Computed values

According to DFT (PBEsol), Mn substituting for Fe (next to 4 Co, 4 Fe and 4 Ni) in Fe5CoPd2Ni2 [P4/mmm] (10% Mn) has a density of electronic states g(E) within roughly 0.4 eV on either side of the Fermi level of 0.935 states/eV per atom, a spin polarisation in the vicinity of the Fermi level of -46.25 %, a net spin magnetisation per cell of 35.29 μB and a largest atomic spin magnetic moment of 3.045 μB.

According to r2SCAN meta-GGA, rhombohedral Ta<sub>5</sub>W<sub>2</sub> [R-3m, rhombohedral] has an a-axis lattice constant of 4.631 angstrom and a lattice parameter c of 19.60 angstrom.

At the DFT-LDA level, a sulfur dopant on a selenium site (site 2 of 2) in monoclinic Sc<sub>4</sub>BiAsSe<sub>2</sub> [P2/m, monoclinic] (1 of 8 replaced) (remark: doubtful: it includes the strain energy of another functional's geometry) shows a substitution energy E<sub>sub</sub> of -0.84 eV.

According to HISS, V substituting for Ge in HfGeO4 [I41/a] (1 in 4) has a calculated occupied-unoccupied gap of 4.200 eV, a net spin magnetisation per cell of 1 μB and a largest atomic spin magnetic moment of 0.808 μB.

According to r2SCAN meta-GGA, the (100) surface of LaIrAl3 [I4mm] (8.6 Å film) has a vacuum work function of 3.85 eV.

At the DFT (PBEsol) level, the (11-20) face of trigonal HgZn<sub>3</sub>S<sub>3</sub>Te [P3m1, trigonal] (d<sub>slab</sub> = 8.0 Å) shows an electron affinity of 4.08 eV.

At the HSE12 level, the (100) face of tetragonal Ga<sub>4</sub>AlP<sub>4</sub>As [I-4m2, tetragonal] (d<sub>slab</sub> = 7.8 Å) (remark: doubtful: it includes the strain energy of another functional's geometry) shows a γ<sub>surf</sub> of 0.86 J/m^2.

According to evGW0@r2SCAN, a 2D sheet of monoclinic TeSe<sub>2</sub> [C2, monoclinic] (1 monolayer) has a calculated E<sub>g</sub>^dir of 3.892 eV.

According to DFT-LDA, In substituting for Si in Y4SiPTe2 [P2/m] (1 in 4) (remark: doubtful: it includes the strain energy of another functional's geometry) has a substitution energy E<sub>sub</sub> of 1.44 eV.

At the HSE06 hybrid DFT level, the (10-10) face of hexagonal CsSnBi [P6<sub>3</sub>mc, hexagonal] (d<sub>slab</sub> = 4.0 Å) shows an electron affinity of 3.41 eV.

According to r2SCAN meta-GGA, the (010) surface of ZrTiSi4 [P-1] (10.0 Å film) has a γ<sub>surf</sub> of 1.71 J/m^2.

At the r2SCAN meta-GGA level, the (0001) face of trigonal Ca<sub>2</sub>IrZn<sub>6</sub> [P-3m1, trigonal] (d<sub>slab</sub> = 6.0 Å) shows a vacuum work function of 4.14 eV.

According to r2SCAN meta-GGA, the (110) surface of Pt3Ni7 [C2/m] (14.0 Å film) has a vacuum work function of 4.70 eV.

At the DFT (PBEsol) level, the (11-20) surface of Mg2InN [P63/mmc] (4.8 Å film) shows a vacuum work function of 4.09 eV.

According to r2SCAN meta-GGA, a niobium dopant on a gallium site in chalcopyrite silver selenogallate [I-42d, tetragonal] (1 of 8 replaced) has an a-axis lattice constant of 6.013 angstrom, a lattice parameter c of 11.12 angstrom, a mean distance between the dopant and its 4 nearest neighbours of 2.527 angstrom and a lattice volume change on a per-atom basis of 1.057 %.

According to BEEF-vdW, the (001) face of tetragonal HfFeGe [I4/mmm, tetragonal] (d<sub>slab</sub> = 6.6 Å) has a total magnetic moment per atom of 0.64 Bohr magnetons per atom.